{"compound": "splitting of chemisorbed SiF₃I into adsorbed SiF₃ and an iodine adatom on Si-terminated Mo₃Si(110)", "method": "harmonic transition-state theory on RPBE//rev-vdW-DF2", "remark": "the reactant is unbound in this method, so this means little", "log10 kf(200 °C) in s⁻¹": 9.5, "log10 kf(300 °C) in s⁻¹": 10.0, "log10 kf(400 °C) in s⁻¹": 10.4}
{"compound": "OH-bearing a-Al₂O₃ + 0.9 HCl(ads)/nm² in a rearranged geometry", "system": "periodic surface cell, 1.11 nm² in area", "method": "r2SCAN+rVV10", "remark": "a rebuilt layer, which a real surface needn't reach; one patch of a glass that a learned potential made", "N_broken (back bonds, per cell)": 1}
{"compound": "monoclinic hafnium oxide", "system": "La substitutional on Hf, charge 0, spin 1/2, about C1 symmetry, nucleus: O with 2 Hf at 2.04 to 2.10 Å, 1 O at 2.10 Å and 1 La at 2.36 Å, with the most spin", "method": "r2SCAN on HSE06 geometries", "eQV_zz/h at the ¹⁷O nucleus [MHz]": -7.37, "spin density integrated over the atom's Voronoi cell [electrons]": 0.460}
{"compound": "splitting of adsorbed CN into adsorbed carbon and adsorbed N on Si-terminated NbSi₂(101̄2)", "method": "RPBE//rev-vdW-DF2", "remark": "the surface itself rearranges; a much lower path may exist", "activation energy (Ea) relative to the adsorbed reactant state [eV]": 1.59}
{"compound": "monoclinic (P21/c) ZrO2 with Sr on 3.12% of the cation sites and compensating vacancies on 1.56% of the O sites", "system": "clamped to the polar phase's (001) plane at +3% biaxial strain, in its own lowest orientation, one quasi-random Zr31SrO63 cell", "method": "HSE06 on r2SCAN+rVV10 geometries", "remark": "not checked against measurements", "theoretical bandgap energy (counting any defect levels) [eV]": 5.25}
{"compound": "gas-phase dissociative electron attachment e⁻ + AlMe3(NH3) → AlMe3⁻ + NH3", "method": "B2GP-PLYP-D3(BJ)//ωB97X-D3(BJ)", "remark": "not checked against measurements", "0 K thermochemical limit for the reaction [eV]": 1.09}
{"compound": "4H-silicon carbide", "system": "Pb substitutional on C, 4H, C h-site, charge state 0, isotropic average", "method": "HSE06 (partly with r2SCAN force constants) + T-matrix and Boltzmann transport", "remark": "the same calculation in r2SCAN missed its lab check; rough, as it's largely extrapolated to long waves; from a small supercell, whose images affect the defect strongly", "phonon thermal conductivity at 300 K and a defect density of 1 × 10²¹ cm⁻³ [W/(m K)]": 32.1}
{"compound": "the gas-phase dissociative ionization e⁻ + HfCl3(OSiH3) → HfCl2(OSiH3)⁺ + Cl + 2 e⁻", "method": "ωB97M-V//ωB97X-D3(BJ)", "remark": "not checked against measurements", "0 K thermochemical limit for the reaction [eV]": 12.56}
{"compound": "amorphous form of InGaZnO₄", "system": "O atom (neighbours Zn at 1.89 Å (which has 4 O), Zn at 2.03 Å (4 O), Zn at 2.04 Å (3 O), In at 2.45 Å (6 O); 2.59 Å from the defect) at an O vacancy (charge 0; the missing O was bonded to 1 In and 3 Zn; nearest metals Zn at 1.6 Å, Zn at 1.8 Å, In at 1.9 Å, Zn at 2.5 Å and Ga at 3.3 Å), broadened by 1 eV, energy scale aligned to the experimental peak of ZnO", "method": "r2SCAN with half a core hole", "remark": "such values missed their lab check; a learned potential made the glass", "leading-edge position of the O K-edge XAS at σ_abs = 0.25 Mb [eV]": 531.16, "centroid energy of the O K-edge absorption spectrum between 528 and 548 eV [eV]": 538.40, "location of the 1st of 2 maxima in the O K-edge absorption cross-section [eV]": 533.6, "energy position of oxygen K-edge XANES peak 2 of 2 [eV]": 537.2}
{"compound": "tetragonal hafnium silicate (HfSiO₄)", "space_group": "I4₁/amd", "system": "Hf vacancy defect, charge -3, spin 1/2, about Cs symmetry, nucleus: O with 1 Si at 1.63 Å and 2 Hf at 2.11 to 2.31 Å, 2.84 Å from the atom with the most spin, mean of 2 alike", "method": "PBEsol on HSE06 geometries", "remark": "this charge is never the stable one", "¹⁷O isotropic hyperfine coupling constant [MHz]": -2.59, "anisotropic ¹⁷O hyperfine coupling constant b (A∥ = a + 2b) [MHz]": -4.20, "eQV_zz/h at the ¹⁷O nucleus [MHz]": 2.64, "spin density integrated over the atom's Voronoi cell [electrons]": 0.025}
{"compound": "gaseous Ge(OMe)", "system": "name: methoxogermanium", "method": "PBE0-D3(BJ)//ωB97X-D3(BJ)", "remark": "not checked against measurements", "IE_v [eV]": 6.94, "IE_ad [eV]": 6.53, "VEA [eV]": 0.58, "adiabatic electron affinity (AEA) [eV]": 0.75, "anion vertical detachment energy [eV]": 0.88}
{"compound": "TiHBr₃ adsorbed on the Al-terminated Al₃Ti(110) surface", "method": "rev-vdW-DF2", "remark": "this method missed its lab check", "formation energy relative to Ti(s), HBr(g) and H₂(g) [eV]": -5.97}
{"compound": "gaseous In(OiPr)3", "system": "name: triisopropoxoindium", "method": "binary-encounter-Bethe (BEB) theory on Hartree-Fock orbitals with an ωB97M-V threshold", "remark": "not checked against measurements", "electron-impact ionisation rate coefficient for Maxwellian electrons at kT = 2 eV [m³/s]": 6.5e-16, "electron-impact ionisation rate coefficient for Maxwellian electrons at kT = 3 eV [m³/s]": 5.3e-15, "electron-impact ionisation rate coefficient for Maxwellian electrons at kT = 5 eV [m³/s]": 3.6e-14, "electron-impact ionisation rate coefficient for Maxwellian electrons at kT = 10 eV [m³/s]": 2e-13}
{"compound": "amorphous Si₃N₄ film surface with NH₂ and NH site densities of 4.3 and 4.3 nm⁻², respectively", "system": "tricarbonyl(trimethylenemethane)ruthenium adsorbed on a full inhibitor layer of HCOOH (bound by HCOOH + NH2* → CHO2* + NH3; 4.3 per nm²), less one molecule per cell,, 1.16 nm² of surface per supercell", "method": "r2SCAN+rVV10", "remark": "not checked against measurements; one patch of a glass that a learned potential made; the slab has a lower form", "non-dissociative adsorption energy (negative if bound) [eV]": -0.66}
{"compound": "surface reaction RuO(OH)(ads) + H(ads) → RuO(ads) + H₂O(ads) on Ru(101̄5)", "method": "optB88-vdW//rev-vdW-DF2", "remark": "the same calculation in rev-vdW-DF2 missed its lab check", "activation energy Ea (reference: reactants adsorbed separately) [eV]": 1.50}
{"compound": "model native oxide of Cu: Cu₂O(100), bridging OH coverage 5.6 per nm²", "system": "bis(cyclopentadienyl)dihydridomolybdenum adsorbed, in-plane cell area 1.43 nm², pressure of the gas 10 Pa", "method": "transition-state theory on r2SCAN+rVV10", "remark": "not checked against measurements", "log10 θ_mol,eq (fractional, non-reactive) at 250 °C": -3.7}
{"compound": "isolated neutral Ni–As diatomic system", "system": "lowest electronic state found, unrestricted calculation", "method": "scalar-relativistic ωB97M-V", "remark": "unlike r2SCAN's", "net number of unpaired electrons at 0.4 Å": 1, "net number of unpaired electrons at 0.45 Å": 1, "net number of unpaired electrons at 1.8 Å": 3}
{"compound": "hydrogenated amorphous SiC with 42 atomic percent hydrogen (simulated as Si₄₀C₄₄H₆₀)", "system": "reaction Si-Si + HF → Si-F + H-Si of one molecule with one Si-Si bond, single reaction site chosen for low ETS, 2.4 Å bond, first shell of attacked Si: 3 C and 1 Si, of leaving Si: 3 C and 1 Si, θ at the leaving atom = 96°, 101° and 118° relative to the bond", "method": "PBE0-D3(BJ) on r2SCAN+rVV10 geometries", "remark": "the glass is a bond-switching model", "theoretical Γ-point band gap of the cell before the molecule is introduced [eV]": 4.32, "theoretical zone-center band gap of the supercell with the intact molecule next to the reaction site [eV]": 4.34, "theoretical gamma-point energy gap of the simulation cell at the TS geometry [eV]": 4.37, "theoretical product-state energy gap of the cell at the Gamma point [eV]": 4.36}
{"compound": "surface reaction MoBr₂(ads) + H(ads) → MoBr(ads) + HBr(ads) on Mo(321)", "method": "RPBE//rev-vdW-DF2", "remark": "the path may rise further; only an estimate, as no saddle converged", "activation energy Ea (reference: reactants adsorbed separately) [eV]": 3.11}
{"compound": "dissociative electron attachment to gas-phase MnH(CO)₅ yielding H⁻ and Mn(CO)₅", "method": "r2SCAN-D4//ωB97X-D3(BJ)", "remark": "not checked against measurements", "0 K thermochemical limit for the reaction [eV]": 2.06}
{"compound": "amorphous SiO₂ dried to 1.4 free OH per nm², with strained Si atoms exposed", "system": "reaction MoO2Cl2 → MoO2Cl2* (in which the surface's O-Si bond parts) at a full inhibitor layer of (dimethylamino)trimethylsilane (bound by SiMe3(NMe2) → SiC3H9* + C2H6N*; 0.7 per nm²), in-plane cell area 1.45 nm², pressure of the gas 10 Pa", "method": "transition-state theory on optB88-vdW//r2SCAN+rVV10", "remark": "not checked against measurements; an unconfirmed saddle; one patch of a glass that a learned potential made; the slab has a lower form; with estimated vibrations", "activation energy of the reaction from the adsorbed state, from the local Arrhenius slope at 400 °C [eV]": 0.94, "log10 of the forward rate constant from the adsorbed state (s⁻¹) at 400 °C": 5.3, "log10(k_rev/s⁻¹) at 400 °C": 1.8, "log10 of the forward rate per site in s⁻¹ at 400 °C, ignoring the reverse reaction": -0.6}
{"compound": "a-Ta₂O₅ (4.7 OH/nm²)", "system": "reaction O-H* + Ru(EtCp)2 → O-Ru(EtCp)* + EtCpH (Ru(EtCp)2 = bis(ethylcyclopentadienyl)ruthenium) at a full inhibitor layer of (dimethylamino)trimethylsilane (bound by SiMe3(NMe2) + H* → SiC3H9* + C2H7N; 3.9 per nm²), in-plane cell area 1.27 nm², pressure of the gas 10 Pa", "method": "transition-state theory on ωB97M-V//r2SCAN+rVV10", "remark": "not checked against measurements; crowded by its periodic images; from a constrained structure, not a true saddle; one patch of a glass that a learned potential made; the final products' energy is unknown; the slab has a lower form; with estimated vibrations", "log10(r_net / s⁻¹) per site at 150 °C, competing reactions neglected": -74.5, "log10(r_net / s⁻¹) per site at 250 °C, competing reactions neglected": -60.7, "log10(r_net / s⁻¹) per site at 350 °C, competing reactions neglected": -51.3}
{"compound": "gaseous Fe(CO)3(NH3)", "system": "name: amminetricarbonyliron", "method": "r2SCAN-D4//ωB97X-D3(BJ)", "remark": "not checked against measurements", "IE_v [eV]": 7.50, "VEA [eV]": 0.36, "adiabatic electron affinity (AEA) [eV]": 1.00, "anion vertical detachment energy [eV]": 1.34}
{"compound": "Y-doped wurtzite GaN with Y on 4.17% of cation sites", "system": "fully relaxed, one Ga₄₆Y₂N₄₈ SQS, uniform switching through the layered hexagonal (P6_3/mmc) structure", "method": "PBEsol", "Ps along c (ΔP/2) [μC/cm2]": 130.9}
{"compound": "HfZrO4", "space_group": "Pc", "system": "C on O's site, polar orthorhombic phase, Hf and Zr in alternate (001) planes, charge +3, spin 1/2, on the O site with 2 Hf and 2 Zr at a mean 2.19 Å, about C1 symmetry, nucleus: Hf with 7 O at 2.04 to 2.27 Å, 4.8 Å from the atom with the most spin", "method": "r2SCAN on HSE06 geometries", "spin density integrated over the atom's Voronoi cell [electrons]": 0.004}
{"compound": "tetragonal ScCo₂Si₂", "space_group": "I4/mmm", "method": "TASK", "remark": "not checked against measurements", "ρ₀λ product along a (constant mean free path approximation) [×10⁻¹⁶ Ω m²]": 17.7, "c-axis ρ₀λ figure of merit in the constant-mean-free-path approximation [×10⁻¹⁶ Ω m²]": 10.6, "ρλ averaged over directions at constant λ [×10⁻¹⁶ Ω m²]": 14.4}
{"compound": "MgCl₂(101̄4)", "system": "reaction MgI2* → Mg vacancy + MgI2(g) at a top Mg atom (originally bonded to 5 Cl), periodic surface cell, 1.56 nm² in area", "method": "ωB97M-V//r2SCAN+rVV10", "remark": "not checked against measurements", "desorption energy of the volatile etch product [eV]": 3.06}
{"compound": "H-covered Ge(001)-2×1", "system": "band of the Ge-H stretch of GeH bonded to two Ge (one mode per cell) at the reacting site after the step H* + H* → H2(g) (with both atoms from the first of two neighbouring top atoms that aren't dimerised (GeH-H and GeH-H); each site atom also has an outer H), 2.6 nm² cell", "method": "rev-vdW-DF2", "remark": "not checked against measurements; the product may have lower forms", "integrated IR absorption intensity per cell, polarised along the surface normal [km/mol]": 23}
{"compound": "SiO₂ on the (001) surface of Si₀.₇₅Ge₀.₂₅ constrained in plane to the silicon lattice", "system": "Si atom (bonded to 3 O at 1.62 to 1.65 Å and 1 Si at 2.62 Å; 1.4 Å from the defect's centre; 3.3 Å into the amorphous SiO2 from the interface) at an O vacancy (charge 0; 3.0 Å into the amorphous SiO2 from the interface) in a stack", "method": "r2SCAN ΔSCF on HSE06 geometries", "remark": "atoms' shifts narrowly missed their lab check; one small model of the interface; the alloy is an ordered stand-in; a final state kept from drawing electrons into an empty level; the frozen core made Si's shifts 12% too large in test molecules", "Si 2p core-level shift relative to the same atom in the defect-free structure [eV]": -0.69}
{"compound": "Si₃₆F₈O₆₈ model of FSG (SiOF) containing 7 atom % F", "system": "reaction Si-O + NH3 → Si-NH2 + H-O of one molecule with one Si-O bond, one representative site, d(Si–O) = 1.62 Å, ∠Si–O–Si = 142°, attacked Si bound to 4 O, leaving O to 2 Si", "method": "r2SCAN+rVV10", "remark": "the glass is a bond-switching model", "ZPE(TS) − ZPE(free gas) − ZPE(empty glass) [eV]": 0.05, "reaction-energy zero-point correction ΔZPE (free gas and pristine glass as reference) [eV]": 0.08}
{"compound": "Cl-covered Al(111) at a coverage of 7.3 Cl atoms/nm², starting from the clean surface", "system": "reaction HCl(g) → Cl(surface) + 1/2 H2(g), periodic surface cell, 0.83 nm² in area", "method": "RPBE//r2SCAN+rVV10", "remark": "r2SCAN+rVV10 missed its lab check; a rebuilt layer, which a real surface needn't reach", "average reaction energy from zero to this coverage [eV]": -0.99}
{"compound": "the gas-phase dissociative electron attachment e⁻ + BCl2(SMe) → BCl2 + SMe⁻", "method": "ωB97M-V//ωB97X-D3(BJ)", "remark": "not checked against measurements", "0 K thermochemical limit for the reaction [eV]": 2.69}